crystal, symmetry, system, theory, remark, hole capture cross section by direct multiphonon emission at room temperature for the defect in charge state 0 [cm²]
α-Al2O3, R-3c, "Li on Al's site, net spin 1 μB at charge +1 and 0 μB at charge 0", r2SCAN + one-dimensional multiphonon theory with HSE06 coupling, "the spin is unsure; from an extrapolated curve; such values missed their lab check badly, and real capture can be far faster", 6.4e-17